Computed values

1. amorphous InGaZnO4 (cooled at 270 K/ps), Zn atom (bonded to 4 O; 3.15 Å from the defect) (the lower in shift of 2 such) at interstitial H (charge +1; as a hydroxyl; nearest metals Ga at 2.4 Å, Zn at 2.4 Å, Zn at 2.6 Å, Zn at 2.9 Å and Zn at 3.2 Å): DFT (r2SCAN) (remark: not checked against measurements; a learned potential made the glass; without the cell's charged background, about 0.2 eV higher per unit of positive charge; with the core hole its sign may differ) Zn 1s binding energy shift in the initial-state approximation, relative to the Zn mean in the pristine film -0.17 eV, initial-state contribution to the Zn 1s binding energy shift, referenced to the same atom with no defect present 0.12 eV